Relaxed structures from a DFT study of Ru substituting for Ti at the (113) twin boundary in C54 TiSi2

They can include metastable forms and reference structures, such as a clean host or a free molecule. Learned potentials proposed many of the starting structures, and made any amorphous part.

A periodic cell (RuSi96Ti47), relaxed in r2SCAN with the first 20 atoms held:
144
Lattice="9.5151 0 0 3.6002 7.5218 0 0 0 28.5201" pbc="T T T"
Si 4.846 6.03 0.62
Si 9.604 6.03 0.62
Si 2.332 2.714 0.798
Si 7.089 2.714 0.798
Si 7.17 7.119 0.988
Si 11.927 7.119 0.988
Ti 4.736 3.611 1.325
Ti 9.494 3.611 1.325
Ti 1.089 0.76 1.959
Ti 5.847 0.76 1.959
Si 5.851 3.106 26.731
Si 10.609 3.106 26.731
Si 4.641 5.986 26.879
Si 9.398 5.986 26.879
Ti 3.598 1.864 27.319
Ti 8.355 1.864 27.319
Si 1.187 0.91 28.019
Si 5.945 0.91 28.019
Ti 2.397 4.916 28.019
Ti 7.155 4.916 28.019
Si 2.353 4.864 2.135
Si 7.109 4.864 2.134
Si 3.526 1.888 2.762
Si 8.282 1.888 2.762
Si 4.8 5.916 3.015
Si 9.559 5.917 3.014
Si 5.937 3.064 3.508
Si 10.693 3.063 3.509
Ti 7.149 7.043 3.67
Ti 11.907 7.043 3.671
Ti 3.544 4.147 4.307
Ti 8.299 4.149 4.303
Si 1.138 0.705 4.497
Si 5.898 0.706 4.495
Si 5.941 5.303 5.127
Si 10.698 5.302 5.122
Si 3.592 1.796 5.272
Si 8.349 1.801 5.271
Si 3.614 6.407 5.842
Si 8.374 6.412 5.836
Ti 5.954 2.936 6.052
Ti 10.713 2.935 6.052
Ti 2.371 0.03 6.629
Ti 7.128 0.033 6.627
Si 8.313 4.099 6.846
Si 3.561 4.09 6.854
Si 4.728 1.178 7.425
Si 9.485 1.175 7.417
Si 6.005 5.19 7.624
Si 10.768 5.193 7.612
Si 2.426 2.285 8.179
Si 7.193 2.292 8.178
Ti 3.604 6.344 8.388
Ti 8.348 6.348 8.378
Ti 4.787 3.419 9.003
Ti 9.548 3.424 8.977
Si 5.961 7.495 9.176
Si 10.71 7.51 9.174
Si 2.384 4.582 9.799
Si 7.161 4.583 9.812
Si 9.589 1.059 9.929
Si 4.82 1.033 9.957
Si 9.639 5.649 10.423
Si 4.845 5.696 10.509
Ti 2.418 2.233 10.715
Ti 7.126 2.215 10.722
Ti 7.169 6.793 11.341
Ti 11.976 6.788 11.284
Si 9.561 3.382 11.506
Si 4.773 3.428 11.577
Si 1.239 0.467 12.109
Si 5.979 0.37 12.223
Si 2.53 4.389 12.442
Si 7.307 4.393 12.434
Si 3.791 1.487 12.638
Si 8.486 1.488 12.615
Ru 9.582 5.516 12.806
Ti 4.813 5.679 13.046
Ti 5.989 2.605 13.75
Ti 10.707 2.622 13.731
Si 11.862 6.625 13.742
Si 7.603 6.476 13.838
Si 3.43 1.513 14.893
Si 8.282 1.512 14.872
Si 10.664 4.921 14.966
Si 5.998 4.844 15.068
Si 1.175 0.355 15.231
Si 5.905 0.501 15.35
Ti 3.562 3.965 15.533
Ti 8.348 3.956 15.549
Ti 11.989 6.796 16.216
Si 10.711 2.696 16.346
Ti 7.162 6.826 16.254
Si 5.967 2.72 16.409
Si 4.777 5.658 17.027
Si 9.542 5.67 16.979
Si 8.284 1.626 17.264
Si 3.538 1.65 17.277
Si 2.368 4.497 17.738
Si 7.153 4.501 17.759
Ti 1.179 0.503 17.93
Ti 5.932 0.506 17.947
Ti 9.547 3.392 18.547
Ti 4.782 3.4 18.572
Si 11.954 6.836 18.748
Si 7.194 6.841 18.77
Si 2.388 2.237 19.379
Si 7.152 2.238 19.38
Si 4.749 5.746 19.525
Si 9.505 5.736 19.52
Si 4.724 1.129 20.111
Si 9.485 1.119 20.099
Ti 2.389 4.597 20.297
Ti 7.147 4.594 20.306
Ti 5.976 7.496 20.901
Ti 10.732 7.493 20.887
Si 4.789 3.436 21.112
Si 9.547 3.432 21.099
Si 3.622 6.341 21.683
Si 8.383 6.34 21.683
Si 2.352 2.333 21.879
Si 7.107 2.33 21.878
Si 5.933 5.228 22.439
Si 10.689 5.223 22.432
Ti 4.759 1.171 22.65
Ti 9.516 1.172 22.644
Ti 3.578 4.084 23.259
Ti 8.337 4.08 23.257
Si 2.411 0.012 23.441
Si 7.169 0.009 23.433
Si 5.983 2.912 24.065
Si 10.74 2.912 24.065
Si 8.316 6.448 24.2
Si 3.558 6.45 24.201
Si 3.537 1.809 24.782
Si 8.294 1.808 24.78
Ti 5.99 5.26 24.972
Ti 10.748 5.261 24.969
Ti 1.188 0.705 25.586
Ti 5.946 0.704 25.584
Si 3.608 4.066 25.829
Si 8.366 4.065 25.827
Si 7.148 7.059 26.372
Si 11.906 7.059 26.37

A periodic cell (RuSi96Ti47), relaxed in r2SCAN with the first 20 atoms held:
144
Lattice="9.5151 0 0 3.6002 7.5218 0 0 0 28.5201" pbc="T T T"
Si 4.846 6.03 0.62
Si 9.604 6.03 0.62
Si 2.332 2.714 0.798
Si 7.089 2.714 0.798
Si 7.17 7.119 0.988
Si 11.927 7.119 0.988
Ti 4.736 3.611 1.325
Ti 9.494 3.611 1.325
Ti 1.089 0.76 1.959
Ti 5.847 0.76 1.959
Si 5.851 3.106 26.731
Si 10.609 3.106 26.731
Si 4.641 5.986 26.879
Si 9.398 5.986 26.879
Ti 3.598 1.864 27.319
Ti 8.355 1.864 27.319
Si 1.187 0.91 28.019
Si 5.945 0.91 28.019
Ti 2.397 4.916 28.019
Ti 7.155 4.916 28.019
Si 2.342 4.867 2.135
Si 7.099 4.867 2.135
Si 3.519 1.896 2.766
Si 8.277 1.897 2.764
Si 4.784 5.922 3.017
Si 9.54 5.923 3.015
Si 5.919 3.074 3.513
Si 10.677 3.074 3.514
Ti 7.128 7.054 3.671
Ti 11.886 7.055 3.672
Ti 3.52 4.164 4.313
Ti 8.277 4.165 4.311
Si 1.112 0.72 4.499
Si 5.868 0.721 4.497
Si 5.912 5.323 5.133
Si 10.671 5.324 5.128
Si 3.555 1.814 5.276
Si 8.313 1.817 5.275
Si 8.335 6.434 5.85
Si 3.578 6.434 5.851
Ti 5.913 2.956 6.054
Ti 10.673 2.959 6.055
Ti 2.328 0.057 6.642
Ti 7.083 0.061 6.636
Si 3.514 4.12 6.858
Si 8.266 4.121 6.855
Si 4.68 1.208 7.434
Si 9.437 1.208 7.428
Si 5.952 5.216 7.63
Si 10.704 5.223 7.617
Si 2.373 2.32 8.185
Si 7.129 2.326 8.187
Ti 3.544 6.378 8.399
Ti 8.297 6.377 8.396
Ti 4.721 3.464 9.016
Ti 9.481 3.47 9.001
Si 2.293 0.007 9.191
Si 7.044 0.015 9.176
Si 2.315 4.626 9.787
Si 7.068 4.63 9.821
Si 9.511 1.103 9.939
Si 4.752 1.093 9.951
Si 4.767 5.725 10.547
Si 9.522 5.739 10.538
Ti 2.316 2.271 10.716
Ti 7.078 2.276 10.725
Ti 7.123 6.831 11.331
Ti 11.876 6.855 11.305
Si 4.681 3.459 11.597
Si 9.467 3.481 11.572
Si 1.165 0.451 12.116
Si 5.918 0.479 12.132
Si 2.38 4.48 12.316
Si 7.234 4.416 12.469
Si 3.659 1.517 12.633
Si 8.459 1.557 12.615
Ti 4.644 5.636 13.115
Ti 9.483 5.66 13.116
Ti 10.742 2.615 13.73
Si 11.797 6.74 13.735
Ti 5.917 2.624 13.76
Si 7.068 6.612 13.753
Si 3.554 1.549 14.899
Si 8.287 1.49 14.874
Si 11.02 4.775 15.029
Si 5.979 4.783 15.062
Si 1.261 0.389 15.228
Si 5.904 0.387 15.207
Ti 8.405 3.898 15.559
Ru 3.667 3.791 15.892
Ti 7.28 6.746 16.205
Ti 12.087 6.76 16.209
Si 1.263 2.62 16.392
Si 6.058 2.621 16.408
Si 4.881 5.611 17.049
Si 9.661 5.622 16.957
Si 3.6 1.558 17.317
Si 8.347 1.589 17.276
Si 7.199 4.45 17.76
Si 2.385 4.462 17.799
Ti 1.24 0.46 17.936
Ti 6.009 0.461 17.926
Ti 9.607 3.356 18.545
Ti 4.855 3.353 18.59
Si 7.264 6.785 18.755
Si 12.018 6.805 18.757
Si 2.446 2.204 19.39
Si 7.215 2.196 19.395
Si 4.811 5.701 19.547
Si 9.556 5.714 19.505
Si 4.788 1.09 20.108
Si 9.547 1.093 20.108
Ti 2.45 4.567 20.325
Ti 7.206 4.565 20.311
Ti 6.035 7.466 20.894
Ti 10.788 7.461 20.893
Si 4.846 3.402 21.127
Si 9.603 3.407 21.102
Si 3.672 6.322 21.697
Si 8.438 6.313 21.685
Si 2.394 2.303 21.89
Si 7.155 2.297 21.886
Si 5.98 5.205 22.44
Si 10.732 5.205 22.442
Ti 4.798 1.146 22.654
Ti 9.556 1.151 22.654
Ti 3.616 4.067 23.262
Ti 8.375 4.062 23.253
Si 6.043 7.515 23.441
Si 10.802 7.513 23.442
Si 6.014 2.901 24.067
Si 10.772 2.901 24.067
Si 3.584 6.433 24.207
Si 8.34 6.43 24.205
Si 3.563 1.797 24.781
Si 8.32 1.796 24.78
Ti 6.006 5.25 24.977
Ti 10.766 5.249 24.978
Ti 1.21 0.696 25.584
Ti 5.966 0.696 25.584
Si 3.62 4.058 25.831
Si 8.377 4.058 25.827
Si 7.16 7.056 26.371
Si 11.915 7.057 26.373

A periodic cell (RuSi96Ti47), relaxed in r2SCAN with the first 20 atoms held:
144
Lattice="9.5151 0 0 3.6002 7.5218 0 0 0 28.5201" pbc="T T T"
Si 4.846 6.03 0.62
Si 9.604 6.03 0.62
Si 2.332 2.714 0.798
Si 7.089 2.714 0.798
Si 7.17 7.119 0.988
Si 11.927 7.119 0.988
Ti 4.736 3.611 1.325
Ti 9.494 3.611 1.325
Ti 1.089 0.76 1.959
Ti 5.847 0.76 1.959
Si 5.851 3.106 26.731
Si 10.609 3.106 26.731
Si 4.641 5.986 26.879
Si 9.398 5.986 26.879
Ti 3.598 1.864 27.319
Ti 8.355 1.864 27.319
Si 1.187 0.91 28.019
Si 5.945 0.91 28.019
Ti 2.397 4.916 28.019
Ti 7.155 4.916 28.019
Si 2.352 4.867 2.136
Si 7.107 4.867 2.138
Si 3.524 1.895 2.768
Si 8.281 1.896 2.769
Si 4.797 5.923 3.019
Si 9.553 5.923 3.019
Si 5.928 3.074 3.516
Si 10.686 3.074 3.514
Ti 7.143 7.052 3.676
Ti 11.901 7.053 3.678
Ti 3.532 4.165 4.315
Ti 8.291 4.163 4.318
Si 1.131 0.72 4.501
Si 5.889 0.719 4.502
Si 5.929 5.322 5.139
Si 10.688 5.324 5.139
Si 3.578 1.816 5.277
Si 8.339 1.813 5.283
Si 3.6 6.437 5.858
Si 8.358 6.431 5.856
Ti 5.944 2.956 6.064
Ti 10.698 2.958 6.059
Ti 2.353 0.059 6.644
Ti 7.111 0.059 6.648
Si 3.546 4.121 6.861
Si 8.301 4.119 6.87
Si 4.713 1.206 7.433
Si 9.466 1.211 7.45
Si 5.99 5.221 7.636
Si 10.745 5.218 7.638
Si 2.406 2.325 8.183
Si 7.166 2.326 8.202
Ti 3.582 6.377 8.41
Ti 8.34 6.378 8.405
Ti 4.759 3.469 9.011
Ti 9.523 3.458 9.026
Si 2.333 0.023 9.189
Si 7.099 0.017 9.204
Si 2.354 4.627 9.824
Si 7.116 4.628 9.829
Si 4.794 1.099 9.946
Si 9.566 1.096 9.988
Si 4.814 5.735 10.536
Si 9.58 5.731 10.53
Ti 2.374 2.272 10.712
Ti 7.148 2.281 10.747
Ti 7.155 6.837 11.333
Ti 11.921 6.838 11.361
Si 4.712 3.48 11.572
Si 9.493 3.474 11.612
Si 5.982 0.468 12.097
Si 1.224 0.503 12.211
Si 2.524 4.349 12.534
Si 7.273 4.412 12.516
Si 3.763 1.507 12.593
Si 8.473 1.562 12.708
Ti 4.746 5.663 13.068
Ti 9.509 5.655 13.074
Ru 10.739 2.588 13.693
Ti 5.919 2.607 13.764
Si 11.944 6.541 13.787
Si 7.124 6.615 13.757
Si 7.995 1.401 14.933
Si 3.548 1.506 14.86
Si 10.724 4.775 15.043
Si 1.159 0.355 15.12
Si 6.015 4.805 15.058
Si 5.861 0.319 15.219
Ti 8.354 3.871 15.515
Ti 3.596 3.92 15.57
Ti 11.982 6.745 16.23
Ti 7.235 6.774 16.205
Si 10.766 2.624 16.307
Si 5.967 2.65 16.392
Si 4.814 5.634 17.014
Si 9.555 5.609 17.008
Si 3.509 1.626 17.247
Si 8.321 1.592 17.267
Si 2.391 4.447 17.749
Si 7.168 4.444 17.738
Ti 1.189 0.482 17.871
Ti 5.943 0.468 17.92
Ti 9.567 3.356 18.533
Ti 4.797 3.364 18.55
Si 7.205 6.802 18.735
Si 11.97 6.799 18.748
Si 2.405 2.199 19.37
Si 7.161 2.205 19.37
Si 4.763 5.714 19.514
Si 9.511 5.71 19.516
Si 4.735 1.095 20.089
Si 9.504 1.092 20.082
Ti 2.403 4.57 20.297
Ti 7.159 4.569 20.291
Ti 5.991 7.47 20.881
Ti 10.747 7.47 20.883
Si 4.804 3.41 21.097
Si 9.56 3.408 21.09
Si 3.635 6.322 21.673
Si 8.393 6.319 21.675
Si 2.358 2.309 21.873
Si 7.116 2.311 21.87
Si 5.943 5.207 22.427
Si 10.698 5.206 22.427
Ti 4.766 1.154 22.637
Ti 9.525 1.154 22.634
Ti 3.587 4.067 23.249
Ti 8.346 4.066 23.248
Si 6.018 7.518 23.43
Si 10.777 7.517 23.43
Si 5.991 2.9 24.057
Si 10.748 2.898 24.058
Si 3.562 6.438 24.194
Si 8.322 6.435 24.196
Si 3.543 1.799 24.775
Si 8.3 1.798 24.775
Ti 5.992 5.251 24.966
Ti 10.749 5.251 24.966
Ti 1.194 0.697 25.582
Ti 5.952 0.697 25.581
Si 3.612 4.061 25.823
Si 8.37 4.06 25.823
Si 7.151 7.055 26.364
Si 11.909 7.055 26.364

A periodic cell (RuSi96Ti47), relaxed in r2SCAN with the first 20 atoms held:
144
Lattice="9.5151 0 0 3.6002 7.5218 0 0 0 28.5201" pbc="T T T"
Si 4.846 6.03 0.62
Si 9.604 6.03 0.62
Si 2.332 2.714 0.798
Si 7.089 2.714 0.798
Si 7.17 7.119 0.988
Si 11.927 7.119 0.988
Ti 4.736 3.611 1.325
Ti 9.494 3.611 1.325
Ti 1.089 0.76 1.959
Ti 5.847 0.76 1.959
Si 5.851 3.106 26.731
Si 10.609 3.106 26.731
Si 4.641 5.986 26.879
Si 9.398 5.986 26.879
Ti 3.598 1.864 27.319
Ti 8.355 1.864 27.319
Si 1.187 0.91 28.019
Si 5.945 0.91 28.019
Ti 2.397 4.916 28.019
Ti 7.155 4.916 28.019
Si 2.351 4.864 2.134
Si 7.108 4.864 2.135
Si 3.525 1.887 2.762
Si 8.282 1.888 2.764
Si 4.799 5.917 3.016
Si 9.557 5.916 3.016
Si 5.934 3.063 3.511
Si 10.692 3.065 3.509
Ti 7.147 7.042 3.673
Ti 11.904 7.043 3.671
Ti 3.539 4.149 4.303
Ti 8.297 4.148 4.307
Si 1.134 0.707 4.495
Si 5.893 0.705 4.498
Si 5.938 5.302 5.127
Si 10.695 5.304 5.129
Si 3.586 1.798 5.27
Si 8.344 1.795 5.272
Si 3.609 6.41 5.84
Si 8.368 6.408 5.844
Ti 5.949 2.933 6.055
Ti 10.705 2.935 6.051
Ti 2.363 0.033 6.629
Ti 7.121 0.033 6.639
Si 3.551 4.096 6.846
Si 8.309 4.091 6.855
Si 4.719 1.176 7.425
Si 9.476 1.179 7.427
Si 6.001 5.193 7.623
Si 10.758 5.192 7.628
Si 2.418 2.292 8.171
Si 7.176 2.287 8.187
Ti 3.596 6.344 8.385
Ti 8.355 6.343 8.389
Ti 4.777 3.426 8.988
Ti 9.536 3.424 9
Si 5.943 7.504 9.172
Si 10.716 7.492 9.197
Si 2.385 4.593 9.8
Si 7.137 4.589 9.808
Si 9.557 1.044 9.946
Si 4.811 1.059 9.944
Si 4.833 5.691 10.499
Si 9.583 5.689 10.515
Ti 2.382 2.237 10.699
Ti 7.141 2.242 10.727
Ti 7.172 6.795 11.313
Ti 11.933 6.784 11.384
Si 4.753 3.423 11.559
Si 9.521 3.421 11.574
Si 1.223 0.44 12.098
Si 5.983 0.434 12.106
Si 2.551 4.369 12.471
Si 7.32 4.381 12.502
Si 3.732 1.484 12.61
Si 8.505 1.485 12.642
Ti 4.83 5.621 13.012
Ti 9.598 5.628 13.033
Si 7.245 6.576 13.749
Ti 5.96 2.575 13.753
Ti 10.7 2.599 13.777
Si 12.086 6.44 13.914
Si 3.49 1.527 14.863
Si 8.27 1.475 14.893
Si 6.035 4.8 15.043
Si 10.709 4.892 15.135
Si 1.141 0.313 15.239
Si 5.972 0.319 15.247
Ti 3.589 3.981 15.508
Ti 8.377 3.894 15.614
Ti 7.197 6.798 16.214
Ru 11.94 6.911 16.338
Si 5.97 2.64 16.381
Si 10.71 2.649 16.375
Si 4.757 5.669 17.003
Si 9.489 5.653 17.066
Si 3.534 1.622 17.268
Si 8.247 1.669 17.286
Si 2.397 4.445 17.749
Si 7.136 4.472 17.759
Ti 5.937 0.499 17.944
Ti 1.197 0.494 17.951
Ti 4.791 3.384 18.555
Ti 9.56 3.386 18.563
Si 7.204 6.836 18.753
Si 11.984 6.802 18.789
Si 2.412 2.23 19.39
Si 7.151 2.225 19.402
Si 4.736 5.749 19.51
Si 9.523 5.736 19.542
Si 4.73 1.12 20.111
Si 9.485 1.123 20.104
Ti 2.396 4.597 20.285
Ti 7.146 4.598 20.301
Ti 5.98 7.491 20.887
Ti 10.734 7.498 20.9
Si 4.79 3.432 21.101
Si 9.556 3.43 21.108
Si 3.629 6.336 21.687
Si 8.381 6.341 21.692
Si 2.355 2.327 21.883
Si 7.111 2.33 21.893
Si 5.936 5.225 22.434
Si 10.695 5.227 22.431
Ti 4.763 1.171 22.65
Ti 9.519 1.17 22.647
Ti 3.584 4.081 23.257
Ti 8.341 4.083 23.257
Si 2.414 0.01 23.435
Si 7.171 0.008 23.441
Si 5.984 2.913 24.068
Si 10.742 2.913 24.064
Si 3.56 6.447 24.203
Si 8.316 6.449 24.204
Si 3.539 1.807 24.781
Si 8.297 1.807 24.782
Ti 5.991 5.261 24.969
Ti 10.749 5.26 24.969
Ti 1.189 0.704 25.584
Ti 5.947 0.704 25.586
Si 3.608 4.066 25.828
Si 8.367 4.066 25.827
Si 7.147 7.059 26.373
Si 11.906 7.058 26.373

A periodic cell (RuSi96Ti47), relaxed in r2SCAN with the first 20 atoms held:
144
Lattice="9.5151 0 0 3.6002 7.5218 0 0 0 28.5201" pbc="T T T"
Si 4.846 6.03 0.62
Si 9.604 6.03 0.62
Si 2.332 2.714 0.798
Si 7.089 2.714 0.798
Si 7.17 7.119 0.988
Si 11.927 7.119 0.988
Ti 4.736 3.611 1.325
Ti 9.494 3.611 1.325
Ti 1.089 0.76 1.959
Ti 5.847 0.76 1.959
Si 5.851 3.106 26.731
Si 10.609 3.106 26.731
Si 4.641 5.986 26.879
Si 9.398 5.986 26.879
Ti 3.598 1.864 27.319
Ti 8.355 1.864 27.319
Si 1.187 0.91 28.019
Si 5.945 0.91 28.019
Ti 2.397 4.916 28.019
Ti 7.155 4.916 28.019
Si 2.351 4.865 2.136
Si 7.108 4.866 2.134
Si 3.524 1.891 2.76
Si 8.28 1.892 2.764
Si 4.795 5.923 3.019
Si 9.555 5.921 3.017
Si 5.933 3.068 3.51
Si 10.69 3.07 3.512
Ti 7.146 7.049 3.673
Ti 11.902 7.048 3.675
Ti 3.536 4.156 4.309
Ti 8.294 4.156 4.303
Si 1.132 0.716 4.501
Si 5.891 0.713 4.497
Si 5.937 5.313 5.126
Si 10.687 5.313 5.128
Si 3.585 1.801 5.265
Si 8.338 1.806 5.27
Si 3.611 6.423 5.849
Si 8.361 6.42 5.848
Ti 5.942 2.946 6.054
Ti 10.697 2.946 6.058
Ti 7.117 0.043 6.636
Ti 2.358 0.054 6.649
Si 8.299 4.111 6.842
Si 3.549 4.114 6.855
Si 4.697 1.199 7.426
Si 9.482 1.185 7.427
Si 5.998 5.207 7.612
Si 10.754 5.196 7.63
Si 2.453 2.27 8.162
Si 7.181 2.305 8.164
Ti 3.583 6.342 8.4
Ti 8.35 6.358 8.395
Ti 4.786 3.432 8.977
Ti 9.515 3.442 8.98
Si 5.95 7.49 9.17
Si 10.702 7.509 9.187
Si 7.136 4.598 9.787
Si 4.841 1.048 9.928
Si 9.551 1.073 9.933
Si 2.342 4.556 9.854
Si 4.803 5.724 10.511
Si 9.606 5.684 10.495
Ru 2.334 2.182 10.616
Ti 7.138 2.245 10.703
Ti 7.18 6.801 11.315
Ti 11.951 6.78 11.319
Si 4.852 3.475 11.537
Si 9.517 3.433 11.555
Si 1.218 0.49 12.134
Si 5.936 0.457 12.138
Si 3.674 1.573 12.546
Si 2.531 4.42 12.54
Si 7.285 4.389 12.467
Si 8.504 1.494 12.604
Ti 4.8 5.645 13.007
Ti 9.559 5.63 13.021
Ti 5.917 2.608 13.726
Ti 10.717 2.6 13.748
Si 7.237 6.562 13.753
Si 11.974 6.616 13.772
Si 3.498 1.504 14.834
Si 8.263 1.508 14.869
Si 5.991 4.819 15.053
Si 10.756 4.824 15.061
Si 5.936 0.409 15.211
Si 1.188 0.428 15.282
Ti 8.358 3.941 15.545
Ti 3.602 3.929 15.556
Ti 7.23 6.787 16.204
Ti 11.992 6.787 16.227
Si 5.984 2.67 16.371
Si 10.746 2.675 16.391
Si 4.809 5.642 17.018
Si 9.561 5.64 17.021
Si 3.54 1.625 17.247
Si 8.296 1.624 17.268
Si 2.407 4.466 17.757
Si 7.163 4.462 17.752
Ti 1.192 0.491 17.93
Ti 5.95 0.488 17.911
Ti 4.808 3.375 18.557
Ti 9.564 3.378 18.565
Si 7.208 6.824 18.742
Si 11.966 6.824 18.754
Si 2.417 2.218 19.377
Si 7.165 2.216 19.381
Si 4.762 5.722 19.525
Si 9.52 5.727 19.525
Si 4.743 1.106 20.095
Si 9.498 1.11 20.104
Ti 2.403 4.582 20.303
Ti 7.16 4.583 20.301
Ti 5.99 7.479 20.887
Ti 10.747 7.48 20.892
Si 4.804 3.419 21.105
Si 9.561 3.421 21.108
Si 3.635 6.33 21.682
Si 8.393 6.33 21.68
Si 2.361 2.317 21.878
Si 7.119 2.318 21.879
Si 5.942 5.215 22.433
Si 10.7 5.217 22.435
Ti 4.77 1.161 22.644
Ti 9.526 1.161 22.646
Ti 3.588 4.074 23.255
Ti 8.345 4.075 23.255
Si 2.42 0.002 23.434
Si 7.178 0.002 23.437
Si 5.991 2.906 24.064
Si 10.749 2.906 24.063
Si 3.564 6.442 24.2
Si 8.322 6.443 24.2
Si 3.544 1.802 24.778
Si 8.301 1.803 24.78
Ti 5.994 5.256 24.97
Ti 10.751 5.255 24.971
Ti 1.194 0.7 25.584
Ti 5.952 0.701 25.584
Si 3.611 4.062 25.827
Si 8.37 4.062 25.827
Si 7.152 7.058 26.367
Si 11.908 7.057 26.37

A periodic cell (RuSi96Ti47), relaxed in r2SCAN with the first 20 atoms held:
144
Lattice="9.5151 0 0 3.6002 7.5218 0 0 0 28.5201" pbc="T T T"
Si 4.846 6.03 0.62
Si 9.604 6.03 0.62
Si 2.332 2.714 0.798
Si 7.089 2.714 0.798
Si 7.17 7.119 0.988
Si 11.927 7.119 0.988
Ti 4.736 3.611 1.325
Ti 9.494 3.611 1.325
Ti 1.089 0.76 1.959
Ti 5.847 0.76 1.959
Si 5.851 3.106 26.731
Si 10.609 3.106 26.731
Si 4.641 5.986 26.879
Si 9.398 5.986 26.879
Ti 3.598 1.864 27.319
Ti 8.355 1.864 27.319
Si 1.187 0.91 28.019
Si 5.945 0.91 28.019
Ti 2.397 4.916 28.019
Ti 7.155 4.916 28.019
Si 2.348 4.868 2.133
Si 7.106 4.867 2.135
Si 3.522 1.894 2.762
Si 8.281 1.896 2.763
Si 4.792 5.924 3.016
Si 9.549 5.923 3.015
Si 5.924 3.073 3.511
Si 10.682 3.076 3.512
Ti 7.14 7.053 3.674
Ti 11.895 7.054 3.67
Ti 3.528 4.162 4.309
Ti 8.287 4.164 4.311
Si 1.127 0.722 4.496
Si 5.881 0.72 4.498
Si 5.93 5.322 5.128
Si 10.684 5.323 5.126
Si 3.571 1.812 5.268
Si 8.329 1.812 5.268
Si 3.598 6.434 5.838
Si 8.355 6.434 5.851
Ti 5.93 2.956 6.053
Ti 10.69 2.957 6.055
Ti 2.342 0.06 6.638
Ti 7.108 0.056 6.637
Si 3.537 4.123 6.85
Si 8.291 4.123 6.856
Si 4.689 1.208 7.427
Si 9.45 1.206 7.43
Si 5.977 5.22 7.618
Si 10.729 5.223 7.627
Si 2.404 2.312 8.181
Si 7.158 2.328 8.175
Ti 3.574 6.374 8.379
Ti 8.338 6.377 8.404
Ti 4.745 3.468 9.004
Ti 9.503 3.455 9.005
Si 2.306 0.013 9.185
Si 7.028 0.015 9.185
Si 2.347 4.62 9.783
Si 7.101 4.627 9.797
Si 4.789 1.082 9.942
Si 9.568 1.061 9.95
Si 4.794 5.735 10.518
Si 9.534 5.711 10.523
Ti 2.324 2.282 10.72
Ti 7.085 2.274 10.703
Ru 11.882 6.84 11.209
Ti 7.149 6.822 11.326
Si 9.482 3.448 11.566
Si 4.717 3.47 11.578
Si 5.939 0.453 12.12
Si 1.254 0.474 12.156
Si 2.517 4.418 12.424
Si 7.222 4.41 12.448
Si 3.69 1.543 12.626
Si 8.449 1.496 12.581
Ti 9.467 5.643 13.059
Ti 4.729 5.65 13.051
Si 11.861 6.586 13.644
Ti 5.969 2.58 13.748
Ti 10.696 2.586 13.744
Si 7.122 6.603 13.771
Si 8.271 1.457 14.838
Si 3.516 1.462 14.89
Si 10.799 4.787 15.028
Si 6.008 4.804 15.054
Si 1.192 0.398 15.296
Si 5.957 0.406 15.286
Ti 3.628 3.877 15.608
Ti 8.382 3.882 15.59
Ti 7.292 6.748 16.224
Ti 12.043 6.744 16.16
Si 1.274 2.638 16.397
Si 6.032 2.65 16.403
Si 4.842 5.623 17.022
Si 9.606 5.621 17.011
Si 3.576 1.589 17.283
Si 8.317 1.589 17.257
Si 7.198 4.448 17.773
Si 2.44 4.451 17.77
Ti 1.224 0.466 17.943
Ti 5.982 0.465 17.945
Ti 4.833 3.358 18.57
Ti 9.589 3.353 18.563
Si 11.994 6.801 18.735
Si 7.24 6.8 18.762
Si 2.434 2.201 19.391
Si 7.199 2.201 19.383
Si 4.788 5.708 19.532
Si 9.545 5.705 19.524
Si 4.767 1.092 20.111
Si 9.52 1.088 20.106
Ti 2.425 4.568 20.308
Ti 7.185 4.566 20.315
Ti 6.012 7.466 20.897
Ti 10.77 7.463 20.889
Si 4.824 3.406 21.114
Si 9.581 3.404 21.11
Si 3.656 6.318 21.686
Si 8.416 6.319 21.686
Si 2.379 2.304 21.886
Si 7.136 2.303 21.883
Si 5.96 5.206 22.441
Si 10.718 5.204 22.438
Ti 9.543 1.15 22.652
Ti 4.784 1.151 22.654
Ti 3.603 4.066 23.259
Ti 8.36 4.065 23.257
Si 6.034 7.514 23.442
Si 10.791 7.515 23.438
Si 6.004 2.901 24.066
Si 10.76 2.901 24.066
Si 3.575 6.434 24.204
Si 8.331 6.434 24.204
Si 3.554 1.798 24.781
Si 8.311 1.797 24.78
Ti 6.001 5.25 24.976
Ti 10.759 5.25 24.975
Ti 1.202 0.697 25.585
Ti 5.96 0.697 25.584
Si 3.616 4.059 25.829
Si 8.374 4.059 25.828
Si 7.155 7.056 26.373
Si 11.913 7.056 26.371
